First-principles data

a Si vacancy with added 4 H near the interface of Si4O5N2 on Si(001), 3.4 Å into the Si from interface 1 | r2SCAN meta-GGA (remark: one site in one model; a nearby site is lower; a lower state of another sort isn't counted; not checked against measurements) | binding energy (positive if bound) relative to 4 separate atoms of interstitial H 5.5 Å into the Si (Fermi level at the CBM of Si): 8.59 eV